First-principles data

## scheelite-type AgReO4
r²SCAN results
density: 7.13 g/cm³
energy above competing phases: -147 meV/atom
cohesive energy: 5.04 eV/atom
measured: density = 7.05 g/cm³ (298 K)

## ordered K0.5Na0.5VN2 (P4/nmm, tetragonal)
r2SCAN+rVV10 results
volume: 13.4 Å³ per atom